With r2SCAN meta-GGA, we obtain for MnAlSi [P4/mmm] a B0 of 190 GPa.
Calculations on a (100) slab of Mn₂MoF₇ [Cc] with r2SCAN+U (remark: may be polar) yield a surface energy of 0.80 J/m².